[r²SCAN] Ni3Si (Pm-3m), interstitial B, under 1 bar each of B2H6 and H2, if no compound forms (remark: not checked against measurements; beyond the dilute limit, so only a formal value): log10 of the solubility in B atoms per host atom (800 °C) = 0.2